Within r²SCAN, Ce substituting for Ge (site 3 of 5) in SiGe5N8 [Pm] (10% Ce) is found to have an a-axis lattice constant of 8.021 Å, a lattice parameter b of 3.106 Å, a c lattice constant of 8.271 Å, an average nearest-neighbor distance at the 4-coordinate dopant site of 2.121 Å and a ΔV/V (per-atom volumes) of 4.697 %. Within revPBE, the (10-10) surface of TiMoN2 [P-3m1] (9.8 Å film) (remark: doubtful: it includes the strain energy of another functional's geometry) is found to have a specific surface energy of 1.9 J/m2.